DFT results

trinickel aluminide in Pm-3m, cubic, Br at a vacancy trap on the Al sublattice, Br next to 12 Ni by r²SCAN (remark: run without spin, though r2SCAN would give the crystal moments) => net Bader charge of bromine -0.36 e, volume of the Br atom's Bader basin 15.3 Å3
dinickel silicide in Pnma, orthorhombic, Br_i defect, another low site, Br takes a site of Si and pushes that atom out, Br next to 10 Ni and 1 Si, one Si atom moved from its own site to a site of Ni, host Ni displaced off the lattice sites, 0.19 Å from the nearest ideal Si site by r²SCAN => net Bader charge of bromine -0.37 e, volume of the Br atom's Bader basin 15.3 Å3
nickel monosilicide in Pnma, orthorhombic, Br at a vacancy trap on the Ni sublattice, Br next to 5 Ni and 3 Si, one Si atom moved from its own site to a site of Ni by r²SCAN => net Bader charge of bromine -0.41 e, volume of the Br atom's Bader basin 17.4 Å3
hydroxylated α-Al2O3(0001) slab carrying 15.3 bridging OH groups per square nanometer of surface, Br atom (bonded to Ga; accepting 2 H bonds from O; one of 3 alike) of intact adsorbed GaBr3, coverage 0.73 per nm² by r2SCAN on r2SCAN+rVV10 geometries => net Bader charge of the bromine atom in the ground state -0.53 e, net Bader charge of the core-ionized bromine atom, core-hole charge included 0.15 e, extra electrons in the adsorbate's Bader volumes with the core hole relative to the ground state (overestimate of charge transfer) 0.14, peak-to-peak variation of the initial-state bromine 3d5/2 shift among like atoms 0.26 eV
α-cristobalite SiO2(101) surface with 4.9 single silanol groups per nm², Br atom (in Br2Sb; bonded to Sb; one of 2 alike) of the adsorbed product of the step O-H* + SbBr3 → O-SbBr2* + HBr, coverage 0.61 per nm² by r2SCAN on r2SCAN+rVV10 geometries (remark: the product may have lower forms) => net Bader charge of the bromine atom in the ground state -0.48 e, peak-to-peak variation of the initial-state bromine 3d5/2 shift among like atoms 0.11 eV